| Formula | Symmetry | System | Theory | Remark | Result |
|---|---|---|---|---|---|
| KRbTiF4Cl2 | Cm, #8 | - | SevenNet-0+D3(BJ) (machine-learned potential) | - | average volume per atom 20.1 Å³ per atom |
| Nb3Mo3PtAl | Pmm2, #25 | - | HSE06 hybrid DFT | - | N(E) within ~0.2 eV of EF 0.770 states/eV per atom |
| Ag3As11 | Cm | -2% biaxial strain in the (001) plane | r2SCAN meta-GGA | without LO-TO splitting | highest-frequency Γ mode without LO–TO splitting 275 cm-1 |
| MgLaCu2 | Fm-3m, #225 | (111) biaxial strain, ε∥ = +3.6%, ε⊥ = 0 | optB88-vdW | - | computed bandgap 0.00 eV |